Q: What does r²SCAN+rVV10 give for adsorption system of Mo(CO)6 on hydroxylated HfO2(-111) (monoclinic phase), 2.3 terminal and 2.3 bridging OH nm^-2 (molecularly adsorbed at 0.76 per nm²) (remark: not checked against measurements; a bond of the surface opens)?
A: The adsorption energy, defined as E(adsorbate/surface) − E(surface) − E(free adsorbate) is -1.20 eV.

Task: estimate the r²SCAN+rVV10//rev-vdW-DF2 result for RuCp2 adsorbed on Al-terminated RuAl(100) precovered with 5.0 C2H5 per nm² (1.61 nm² cell) (remark: the same calculation in rev-vdW-DF2 missed its lab check on clean surfaces).
Answer: energy of adsorption (negative = exothermic) -0.54 eV and adsorption energy relative to that on the clean surface (positive = destabilized) 0.08 eV

Q: What does RPBE-D3//r²SCAN+rVV10 give for MeSH adsorbed on amorphous SiO2 with 4.1 OH per nm² (coverage 0.69 per nm², intact) (remark: the same calculation in r2SCAN+rVV10 missed its lab check; one small patch, and a learned potential made the glass; the surface is metastable, as it has a lower form)?
A: The adsorption energy, defined as E(adsorbate/surface) − E(surface) − E(free adsorbate) is -0.66 eV.

Q: What does rev-vdW-DF2 give for CH4 adsorbed on bare Ir(111) (coverage 0.98 per nm², intact) (remark: the same calculation in r2SCAN+rVV10 missed its lab check)?
A: The adsorption energy, defined as E(adsorbate/surface) − E(surface) − E(free adsorbate) is -0.13 eV.

Task: estimate the rev-vdW-DF2//r²SCAN+rVV10 result for hydroxylated anatase TiO$_{2}$(001) (4.7 terminal OH per nm²) with adsorbed NH (coverage 0.78 × 10¹⁴ cm⁻², molecular state) (remark: not checked against measurements; the real surface's reconstruction is left out; at best metastable, as a reacted form is lower in r2SCAN+rVV10).
Answer: adsorption energy, defined as E(adsorbate/surface) − E(surface) − E(free adsorbate) -1.89 eV

Task: estimate the rev-vdW-DF2//r²SCAN+rVV10 result for NMe3 adsorbed on hydroxylated monoclinic ZrO2(-111), with 4.5 bridging OH per nm² (coverage 0.75 per nm², intact) (remark: not checked against measurements).
Answer: adsorption energy, defined as E(adsorbate/surface) − E(surface) − E(free adsorbate) -0.96 eV

Task: estimate the RPBE-D3//r²SCAN+rVV10 result for SiMe2Cl2 adsorbed on bare α-Al2O3(0001) (coverage 0.73 per nm², intact) (remark: not checked against measurements; at best metastable, as a reacted form is lower in r2SCAN+rVV10).
Answer: adsorption energy, defined as E(adsorbate/surface) − E(surface) − E(free adsorbate) -1.04 eV

Q: What does ωB97M-V//r²SCAN+rVV10 give for pyridine adsorbed on Si(100)-(2×1), with one OH and one H on each dimer, and every OH on the same side of the row (coverage 0.85 per nm², intact) (remark: not checked against measurements)?
A: The adsorption energy, defined as E(adsorbate/surface) − E(surface) − E(free adsorbate) is -0.68 eV.

Task: estimate the r²SCAN+rVV10 result for Mo(CO)6 on θ = 0.5 ML O (threefold hollows, 2×1) on Mo(110) (molecularly adsorbed at 0.89 per nm²) (remark: not checked against measurements; at best metastable, as a reacted form is lower in r2SCAN+rVV10).
Answer: adsorption energy, defined as E(adsorbate/surface) − E(surface) − E(free adsorbate) -0.94 eV

Task: estimate the optB88-vdW//rev-vdW-DF2 result for RuO$_{3}$ adsorbed on CO-precovered Ru(0001) with 7.9 CO per nm² (surface cell area 1.02 nm²) (remark: the same calculation in rev-vdW-DF2 missed its lab check on clean surfaces).
Answer: energy of adsorption (negative = exothermic) -3.76 eV and adsorption energy relative to that on the clean surface (positive = destabilized) 1.12 eV

Task: estimate the rev-vdW-DF2 result for SiMe3Cl adsorbed on bare NiAl(110) (coverage 1.08 per nm², intact) (remark: the same calculation in r2SCAN+rVV10 missed its lab check).
Answer: adsorption energy, defined as E(adsorbate/surface) − E(surface) − E(free adsorbate) -0.42 eV

Q: What does rev-vdW-DF2//r²SCAN+rVV10 give for BH$_{3}$/β-Si$_{3}$N$_{4}$(0001) with 6.0 NH$_{2}$ and 6.0 NH per nm² (coverage 0.67 × 10¹⁴ cm⁻², molecular state) (remark: not checked against measurements; counts from the monomer, though the vapour can be largely dimers)?
A: The adsorption energy, defined as E(adsorbate/surface) − E(surface) − E(free adsorbate) is -1.69 eV.

Q: What does rev-vdW-DF2 give for atomic chlorine adsorbed on RhAl(110) exposing both Al and Rh atoms (remark: this method missed its lab check)?
A: The energy of adsorption (negative = exothermic) is -3.55 eV and the E$_{f}$ (vs. HCl(g), H$_{2}$(g)) is -1.27 eV.

Q: What does rev-vdW-DF2 give for EtOH adsorbed on TiN(111), with a full layer of O in the places of the next N (coverage 1.08 × 10¹⁴ cm⁻², molecular state) (remark: not checked against measurements; an idealized termination)?
A: The adsorption energy, defined as E(adsorbate/surface) − E(surface) − E(free adsorbate) is -0.42 eV.

Task: estimate the RPBE//rev-vdW-DF2 result for Al(acac)I2 adsorbed on Al/Sc-terminated Al3Sc(111) (acac: acetylacetonate) (remark: the same calculation in rev-vdW-DF2 missed its lab check).
Answer: energy of adsorption (negative = exothermic) -0.06 eV and formation energy referenced to solid Al and gas-phase CH$_{4}$, H$_{2}$O, HI and H$_{2}$ 2.46 eV

Task: estimate the r²SCAN+rVV10 result for CoCp(CO)2 adsorbed on AlN(0001), with NH2 on three in four of the top Al atoms and NH3 on the rest (coverage 1.00 × 10¹⁴ cm⁻², molecular state) (remark: not checked against measurements; the slab has an unscreened polarization field).
Answer: adsorption energy, defined as E(adsorbate/surface) − E(surface) − E(free adsorbate) -0.61 eV

Task: estimate the vdW-DF2 result for TiCl$_{4}$ adsorbed at the bare (100) face of cubic TaN, distorted (coverage 0.65 × 10¹⁴ cm⁻², molecular state) (remark: the same calculation in r2SCAN+rVV10 missed its lab check; the clean slab has a lower form in this method; the thin slab distorts; the surface is metastable, as it has a lower form).
Answer: adsorption energy, defined as E(adsorbate/surface) − E(surface) − E(free adsorbate) -3.70 eV

Task: estimate the RPA+rSE@PBEsol//r²SCAN+rVV10 result for atomic O adsorbed on Si0.5Ge0.5(100)-(2×1), with one H on each dimer atom (coverage 0.82 per nm²) (remark: not checked against measurements; one random arrangement of the alloy; a bond of the surface opens).
Answer: adsorption energy, defined as E(adsorbate/surface) − E(surface) − E(free adsorbate) -6.32 eV

Q: What does r²SCAN+rVV10//rev-vdW-DF2 give for CuI adsorbed on Al-terminated θ-CuAl2(001) precovered with 10.9 Al per nm² (1.46 nm² cell) (remark: the same calculation in rev-vdW-DF2 missed its lab check on clean surfaces; an adsorbed state may be short-lived; it may split as it lands)?
A: The energy of adsorption (negative = exothermic) is -4.13 eV and the adsorption energy relative to that on the clean surface (positive = destabilized) is -0.62 eV.

Q: What does r²SCAN+rVV10//rev-vdW-DF2 give for (CH3)2NNH2/Rh(111) (remark: the same calculation in rev-vdW-DF2 missed its lab check; the slab's lower magnetic state isn't used)?
A: The energy of adsorption (negative = exothermic) is -1.99 eV and the E$_{form}$ (ref. CH$_{4}$(g), NH$_{3}$(g), H$_{2}$(g)) is 1.76 eV.

Task: estimate the RPBE//rev-vdW-DF2 result for P(CH$_{3}$)$_{3}$ on Cu(111) (remark: the same calculation in rev-vdW-DF2 missed its lab check).
Answer: energy of adsorption (negative = exothermic) -0.48 eV and E$_{form}$ (ref. CH$_{4}$(g), PH$_{3}$(g), H$_{2}$(g)) 1.24 eV